Crystal	Case	Functional	Remark	Result
alpha-GeTe	lanthanum atom occupying a germanium lattice site (LaGe), best-case growth conditions for incorporation, μ_La = -4.73 eV and μ_Ge = 0 eV with the elemental standard states as zero	r2SCAN+rVV10 with HSE06 band edges + a hydrogenic model with r2SCAN's band mass	not checked against measurements	formation energy with Fermi level at valence band top (charge 0) 2.01 eV
4H-SiC	platinum atom occupying a silicon lattice site (PtSi), lowest formation energy configuration for each q	r2SCAN	the spin is unsure; not checked against measurements	transition level above valence band (+1/0) 0.92 eV; pressure coefficient of the transition level's height above the valence band (+1/0) 4 meV/GPa; pressure coefficient of the transition level's depth below the conduction band (+1/0) -2 meV/GPa
orthorhombic antipolar polymorph of HfO2 with Pbca symmetry	pinned to the (001) surface mesh of the polar phase at 0% biaxial strain, own lowest-energy film orientation	r2SCAN+rVV10	-	effective coordination number of Hf 6.9; mean bond length of Hf 2.133 Å; effective coordination number of O 3.5; mean bond length of O 2.131 Å
ZnF* dissociation to Zn* and F* on the Ir(111) surface	-	RPBE//rev-vdW-DF2	this method puts whole depositions too far uphill	reaction energy (each species adsorbed separately) 0.99 eV
substitutional N at the O site in a-InGaZnO with In:Ga:Zn = 2:3:1	at an O site originally bonded to Ga at 1.86 Å, In at 2.05 Å, Ga at 2.23 Å, Fermi level at the conduction band minimum, against ½N2 and ½O2	DD-PBE0	a learned potential made the glass; not checked against measurements, and a related check on crystals missed; a single hole may be bound too weakly; one site in one model; may include the glass's own relaxation	formation energy (charge 0) 4.51 eV
one added water molecule (whole or as two hydroxyls) in amorphous In-Ga oxide (In:Ga = 1:2)	at a site beside a void where it rests at charge 0 as two hydroxyls, with O bonded to Ga at 1.85 Å, Ga at 1.87 Å, and O bonded to In at 2.18 Å, In at 2.22 Å, Ga at 2.25 Å	DD-PBE0	a learned potential made the glass; not checked against measurements, and a related check on crystals missed; one site in one model	energy as two hydroxyls less that as the whole molecule -0.45 eV
orthorhombic Pca2_1 HfO2 with La and Y on 6.25% and 6.25% of the cation sites and compensating V_O on 3.12% of the O sites	cell and ions relaxed to zero stress, single Hf28La2Y2O62 SQS cell, single-domain state, 1 along the long axis, 3 along P measured from the fluorite phase	PBEsol	not checked against measurements	piezoelectric constant d33 -1.7 pm/V; piezoelectric constant d31 2.1 pm/V; piezoelectric constant d32 -3.1 pm/V; piezoelectric constant d15 1.0 pm/V; piezoelectric constant d24 14.7 pm/V; piezoelectric constant d33,f of a clamped film (along c) -2.17 pm/V
cross-layer V_Se–O_Se complex in freestanding single-layer 2H-MoSe2	-	rev-vdW-DF2	such values missed their lab check	transition level above valence band (+1/0) -0.27 eV; transition level below conduction band (+1/0) 1.76 eV; transition level relative to the vacuum level (+1/0) -5.80 eV; transition level above valence band (0/-1) 1.38 eV; transition level below conduction band (0/-1) 0.11 eV; transition level relative to the vacuum level (0/-1) -4.15 eV
wurtzite ZnSe, 180° domain wall, (31-40) wall plane	IDB* inversion domain boundary, kinks every 3½ unit cells, wall step by motion of these kinks	r2SCAN+rVV10	-	mean bond length of Zn (inside a domain) 2.444 Å; mean bond length of Zn (at the wall) 2.442 Å; mean bond length of Zn (at the moving wall's transition state) 2.438 Å
Si3H8/HfSi(210) (Si termination, lattice parameters b < c < a)	-	rev-vdW-DF2	this method missed its lab check on binding energies; an adsorbate has partly split	harmonic free energy of adsorption at 10 Pa (200 °C) -1.07 eV; harmonic free energy of adsorption at 10 Pa (300 °C) -0.75 eV; harmonic free energy of adsorption at 10 Pa (400 °C) -0.44 eV
Ge-substituted ZrO2 (monoclinic, P21/c) with a Ge cation fraction of 9.38%	0 GPa, Zr29Ge3O64 quasirandom supercell, single configuration	HSE06 on r2SCAN+rVV10 geometries	not checked against measurements	calculated band gap (counting any defect levels) 5.31 eV
Cu-doped Σ19 (116)[1-10] symmetric tilt grain boundary in bcc Mo	A = 0.61 nm² per solute	r2SCAN	not checked against measurements	free-surface segregation energy from a substitutional site in bulk Mo (negative if bound) (solute left where the cleavage finds it) -1.73 eV